Relaxed structures from a DFT study of N on O's site in a stack of amorphous Al2O3 between Ru(0001) electrodes

They can include metastable forms and reference structures, such as a clean host or a free molecule. Learned potentials proposed many of the starting structures, and made any amorphous part.

A periodic cell (Al56NO83Ru75), relaxed in HSE06:
215
Lattice="9.7515 0 0 0.3751 9.7442 0 0.039 -0.5959 27.3026" pbc="T T T"
Ru 6.641 3.602 0.008
Ru 4.709 5.482 0.047
Ru 7.46 6.235 0.05
Ru 2.888 7.516 0.028
Ru 5.442 8.205 0.037
Ru 8.172 8.866 0
Ru 3.272 0.406 0.08
Ru 5.908 0.999 0.112
Ru 8.502 1.68 0.06
Ru 1.403 2.323 0.098
Ru 3.949 2.918 0.077
Ru 9.293 4.22 0.065
Ru 2.092 4.974 0.1
Ru 0.281 6.78 0.067
Ru 7.01 7.73 2.05
Ru 7.389 0.567 2.093
Ru 0.245 1.214 2.077
Ru 2.882 1.881 2.141
Ru 5.501 2.552 2.108
Ru 8.125 3.171 2.067
Ru 3.624 4.463 2.109
Ru 6.263 5.131 2.051
Ru 8.885 5.769 2.099
Ru 1.757 6.44 2.074
Ru 4.369 7.058 2.063
Ru 9.637 8.367 2.07
Ru 2.492 9.031 2.064
Ru 5.126 9.663 2.077
Ru 0.975 3.816 2.152
Ru 3.231 0.357 4.2
Ru 5.882 1.02 4.198
Ru 8.506 1.658 4.198
Ru 1.381 2.297 4.242
Ru 4.006 2.96 4.214
Ru 6.628 3.606 4.189
Ru 9.235 4.26 4.217
Ru 2.123 4.899 4.215
Ru 4.753 5.573 4.196
Ru 7.372 6.209 4.212
Ru 9.978 6.859 4.198
Ru 2.893 7.514 4.177
Ru 5.498 8.143 4.185
Ru 8.136 8.803 4.189
Ru 0.998 9.46 4.212
Ru 4.727 -0.074 6.265
Ru 7.35 0.582 6.32
Ru 5.519 2.51 6.314
Ru 8.126 3.167 6.347
Ru 3.601 4.478 6.329
Ru 6.235 5.093 6.278
Ru 8.881 5.755 6.32
Ru 1.721 6.418 6.293
Ru 4.363 7.057 6.334
Ru 6.974 7.698 6.331
Ru 9.625 8.358 6.324
Ru 2.469 9.02 6.331
Ru 0.229 1.223 6.353
Ru 2.856 1.863 6.372
Ru 0.971 3.819 6.362
Ru 5.774 0.937 8.34
Ru 4.006 2.99 8.331
Ru 6.572 3.615 8.332
Ru 4.736 5.564 8.337
Ru 7.355 6.215 8.321
Ru 2.823 7.446 8.326
Ru 8.131 8.763 8.313
Ru 1 9.43 8.345
Ru 3.224 0.316 8.351
Ru 8.481 1.586 8.378
Ru 1.385 2.278 8.415
Ru 9.223 4.299 8.429
Ru 2.143 4.911 8.367
Ru 9.969 6.853 8.35
Ru 5.448 8.179 8.351
O 4.585 -0.11 9.828
O 6.08 3.507 10.181
O 8.521 1.209 10.448
Al 7.362 7.071 10.645
Al 2.617 3.983 10.665
O 1.51 2.468 10.95
O 8.797 4.177 10.873
Al 9.476 2.512 11.101
O 6.965 8.676 11.222
Al 6.959 4.366 11.392
Al 4.94 -0.175 11.59
Al 7.573 0.36 11.656
O 6.289 6.009 11.697
O 8.818 6.835 11.751
O 3.831 3.607 11.935
O 1.719 5.04 11.88
Al 9.735 5.339 11.934
O 6.083 1.152 12.059
O 3.732 0.974 12.438
Al 2.156 1.776 12.488
O 4.571 8.284 12.616
Al 5.16 2.531 12.708
O 9.34 2.15 12.812
O 6.791 3.493 12.901
O 8.833 9.337 12.955
Al 5.36 6.735 13.103
O 1.438 0.309 13.155
Al 2.733 4.527 13.335
Al 8.399 7.678 13.303
O 9.129 4.716 13.421
Al 3.428 9.35 13.665
Al 9.555 0.624 13.915
O 2.299 2.858 13.865
Al 8.271 3.154 14.008
N 4.17 5.597 14.024
O 6.77 7.414 14.049
O 4.875 2.81 14.426
O 9.611 7.159 14.431
O 1.679 5.255 14.733
O 2.987 8.058 14.777
O 8.273 1.529 14.863
Al 9.665 5.35 15.015
O 3.495 0.49 15.219
Al 5.02 4.418 15.216
Al 2.915 6.386 15.184
Al 3.328 2.281 15.277
O 0.268 -0.148 15.548
O 8.511 3.99 15.611
O 6.293 5.516 15.744
Al 6.649 7.4 15.908
Al 9.633 7.962 16.035
O 7.978 8.681 16.137
Al 7.799 0.77 16.395
O 3.878 3.749 16.437
Al 3.601 8.762 16.352
O 1.936 2.247 16.48
O 9.164 6.127 16.583
Al 7.648 4.991 16.815
O 5.274 8.21 16.773
Al 0.954 0.864 16.851
O 6.312 1.405 16.876
O 2.925 6.853 16.871
O 2.116 -0.265 17.627
O 9.171 1.251 17.719
O 7.145 6.643 17.722
Al 2.806 3.1 17.794
O 10.045 8.122 17.786
O 6.658 4.002 18.035
Al 5.89 2.339 18.197
Al 3.135 6.197 18.455
Al 8.56 7.462 18.469
Al 5.832 7.785 18.47
O 4.125 2.132 18.605
O 2.462 4.62 18.764
O 4.838 6.274 18.763
Al 1.548 8.63 18.925
O 7.385 8.667 19.037
O 1.607 2.256 19.102
Al 9.501 2.118 19.276
O 9.496 3.919 19.255
Al 5.874 5.001 19.286
O 6.766 1.659 19.639
O 2.63 7.421 19.622
O 5.078 8.792 19.753
O 9.187 6.763 19.992
Al 1.458 3.893 20.077
Al 6.212 0.013 20.235
Al 3.342 1.664 20.157
O 0.489 9.128 20.242
O 5.145 3.876 20.341
O 6.955 5.85 20.36
Al 8.717 5.046 20.45
O 2.473 0.187 20.649
Al 3.692 8.278 20.842
Al 6.263 2.769 20.977
O 9.585 1.764 21.122
O 4.89 1.154 21.218
O 2.672 3.038 21.17
O 7.834 3.689 21.206
Al 9.019 8.124 21.179
O 0.604 4.84 21.411
O 7.374 -0.38 21.577
Al 0.912 0.332 21.62
Al 6.387 6.276 21.957
O 4.979 7.369 21.979
Al 8.517 2.563 22.386
O 2.639 8.072 22.398
O 7.984 6.894 22.501
O 6.528 2.376 22.689
O 9.947 8.794 22.69
Al 2.674 2.789 22.873
Al 5.048 0.987 23
O 1.698 1.322 23.088
Al 0.623 4.817 23.146
O 5.996 5.113 23.242
Al 7.974 -0.166 23.353
Al 4.148 7.791 23.517
O 4.231 2.473 23.593
O 9.109 3.75 23.648
O 2.161 4.223 23.746
Al 1.496 7.782 23.735
O 3.823 -0.173 23.785
O 8.672 1.382 23.779
O 6.282 0.142 23.862
Al 5.688 3.456 23.907
O 0.435 6.365 23.953
Al 8.507 6.785 24.182
Al 2.319 0.449 24.497
O 2.993 6.788 24.488
O 5.542 7.473 24.738
O 8.281 8.388 24.846
Al 5.957 5.787 24.939
Al 8.529 2.687 25.028
O 1.567 8.977 25.05
Al 2.915 5.134 25.112
O 6.795 3.067 25.224
O 4.651 4.627 25.208
O 7.66 5.753 25.278
Al 6.542 8.884 25.256
O 2.808 1.354 25.914
Ru 1.078 8.859 27.266

A periodic cell (Al56O84Ru75), relaxed in HSE06:
215
Lattice="9.7515 0 0 0.3751 9.7442 0 0.039 -0.5959 27.3026" pbc="T T T"
Ru 4.712 5.473 0.043
Ru 7.464 6.237 0.028
Ru 2.88 7.52 0.019
Ru 5.454 8.2 0.033
Ru 8.155 8.857 0.035
Ru 3.264 0.405 0.09
Ru 5.919 0.992 0.117
Ru 8.496 1.663 0.069
Ru 1.407 2.32 0.118
Ru 3.946 2.915 0.086
Ru 9.286 4.211 0.057
Ru 2.095 4.96 0.109
Ru 0.281 6.775 0.073
Ru 6.269 5.124 2.048
Ru 7.389 0.557 2.101
Ru 0.243 1.205 2.09
Ru 5.504 2.544 2.112
Ru 8.124 3.164 2.078
Ru 3.63 4.455 2.118
Ru 8.886 5.757 2.103
Ru 1.756 6.432 2.08
Ru 4.374 7.047 2.067
Ru 7.009 7.716 2.054
Ru 9.638 8.352 2.09
Ru 2.497 9.022 2.072
Ru 5.124 9.652 2.085
Ru 2.887 1.87 2.151
Ru 0.973 3.811 2.165
Ru 3.234 0.344 4.214
Ru 5.88 1.009 4.211
Ru 8.51 1.65 4.211
Ru 4.011 2.945 4.226
Ru 6.633 3.595 4.199
Ru 9.23 4.246 4.229
Ru 2.131 4.891 4.23
Ru 4.76 5.557 4.212
Ru 7.374 6.197 4.231
Ru 9.98 6.84 4.214
Ru 2.899 7.506 4.186
Ru 5.508 8.125 4.202
Ru 8.134 8.785 4.207
Ru 1.009 9.44 4.224
Ru 1.391 2.278 4.251
Ru 4.736 -0.096 6.289
Ru 7.354 0.565 6.33
Ru 5.523 2.489 6.337
Ru 3.622 4.454 6.339
Ru 6.254 5.083 6.319
Ru 8.879 5.749 6.344
Ru 1.725 6.406 6.306
Ru 9.632 8.338 6.341
Ru 0.233 1.205 6.365
Ru 2.868 1.851 6.399
Ru 8.128 3.154 6.365
Ru 0.982 3.798 6.372
Ru 4.368 7.035 6.351
Ru 6.99 7.672 6.367
Ru 2.481 9.007 6.353
Ru 2.83 7.435 8.338
Ru 8.145 8.76 8.342
Ru 3.26 0.285 8.378
Ru 5.786 0.909 8.359
Ru 8.505 1.557 8.399
Ru 1.35 2.264 8.425
Ru 4.044 2.972 8.373
Ru 6.559 3.593 8.37
Ru 9.271 4.283 8.412
Ru 2.122 4.901 8.379
Ru 4.758 5.545 8.357
Ru 7.376 6.182 8.424
Ru 9.99 6.806 8.375
Ru 5.456 8.15 8.366
Ru 1.013 9.424 8.361
O 4.656 -0.21 9.87
O 5.833 3.481 10.233
O 8.548 0.945 10.416
Al 2.422 3.982 10.633
Al 7.514 7.03 10.837
Al 9.302 2.421 10.998
O 1.339 2.472 11.012
O 8.658 4.121 11.095
Al 6.803 4.409 11.327
O 7.099 8.626 11.388
Al 5.418 9.426 11.615
Al 7.708 0.347 11.877
O 3.641 3.443 11.924
O 6.342 6.046 11.9
O 1.659 4.969 12.019
O 6.121 1.055 12.101
O 8.925 6.726 12.091
Al 9.667 5.146 12.156
O 3.715 0.824 12.327
Al 2.235 1.754 12.371
Al 5.095 2.408 12.491
O 8.85 1.95 12.685
O 4.627 8.196 12.736
O 6.574 3.505 12.836
O 1.389 0.376 13.096
Al 2.753 4.356 13.334
O 8.878 9.256 13.27
Al 5.562 6.811 13.407
Al 8.652 7.576 13.645
Al 3.303 9.217 13.597
O 9.223 4.469 13.752
O 2.203 2.732 13.871
Al 9.582 0.748 13.963
Al 7.962 3.159 13.978
O 4.38 5.298 13.99
O 4.753 2.486 14.233
O 7.05 7.298 14.306
O 2.454 7.906 14.511
O 2.03 5.204 14.78
O 9.745 6.976 14.915
O 8.482 1.788 15.048
Al 5.224 3.94 15.054
Al 0.293 5.211 15.144
Al 3.304 6.44 15.091
O 3.446 0.274 15.191
Al 3.286 2.092 15.191
O 6.91 4.212 15.322
O 4.859 7.357 15.285
O 0.405 -0.005 15.564
Al 1.123 8 15.86
Al 6.544 7.807 16.026
O 4.061 3.586 16.347
Al 7.924 0.849 16.484
O 2.028 2.241 16.467
Al 3.895 8.73 16.477
O 7.995 8.833 16.479
O 9.3 4.713 16.58
O 2.737 7.005 16.737
O 6.418 1.573 16.79
Al 7.617 4.811 16.84
Al 1.048 0.915 16.937
O 7.268 6.563 17.241
O 5.432 8.567 17.304
O 2.158 -0.308 17.625
O 0.485 7.902 17.601
Al 2.935 3.082 17.732
O 9.246 1.225 17.787
Al 8.518 7.716 17.99
O 6.594 4.03 18.113
Al 5.891 2.334 18.172
Al 3.044 6.236 18.318
O 4.761 6.206 18.321
O 4.17 2.13 18.64
O 2.521 4.602 18.639
Al 5.846 7.658 18.823
Al 1.536 8.582 18.932
O 1.705 2.184 19.056
Al 5.675 5.048 19.23
O 7.451 8.606 19.195
Al 9.614 2.083 19.309
O 9.651 3.843 19.25
O 8.999 6.699 19.647
O 2.64 7.364 19.604
O 6.679 1.712 19.66
O 5.041 8.762 19.944
Al 1.578 3.893 20.02
O 6.425 6.346 20.102
O 10.109 9.087 20.133
Al 3.273 1.589 20.151
Al 6.087 0.1 20.318
Al 8.96 5.075 20.312
O 5.078 4.046 20.454
O 2.34 0.118 20.604
Al 8.658 8.125 20.785
Al 6.275 2.943 20.925
Al 3.602 8.241 20.949
O 9.514 1.778 21.097
O 2.67 3.01 21.14
O 7.815 3.957 21.072
O 4.779 1.152 21.249
O 0.747 4.944 21.305
O 7.278 -0.316 21.577
Al 0.784 0.288 21.624
Al 6.244 6.283 21.86
O 4.838 7.342 22.081
O 7.92 6.851 22.232
Al 8.464 2.683 22.336
O 2.549 8.069 22.439
O 6.592 2.514 22.58
O 9.901 8.906 22.66
Al 2.669 2.81 22.862
Al 4.919 0.951 23.026
O 1.684 1.354 23.059
Al 0.67 4.897 23.06
O 5.991 5.158 23.214
Al 7.949 -0.077 23.296
O 9.122 3.852 23.536
O 4.245 2.506 23.555
Al 4.049 7.785 23.621
O 8.646 1.487 23.727
O 2.176 4.273 23.695
Al 1.348 7.881 23.726
O 3.735 -0.171 23.811
O 0.359 6.423 23.826
O 6.24 0.272 23.877
Al 5.699 3.492 23.877
Al 8.408 6.782 23.967
Al 2.233 0.495 24.514
O 2.896 6.822 24.597
O 8.212 8.385 24.632
O 5.498 7.511 24.771
Al 5.947 5.82 24.948
Al 8.552 2.79 24.989
Al 2.891 5.133 25.138
O 1.48 9.033 25.061
O 6.81 3.122 25.183
O 4.638 4.654 25.178
O 7.662 5.817 25.207
Al 6.563 8.916 25.227
O 2.794 1.376 25.908
Ru 6.687 3.006 27.296
Ru 1.063 8.856 27.282
